DFT results

Formula  Space group  Case  Method  Remark  Surface energy per unit area [J/m^2]
MnFe2CoNi2  P4/mmm  (110) surface, 3.4 Å film  SOGGA  doubtful: it includes the strain energy of another functional's geometry  2.75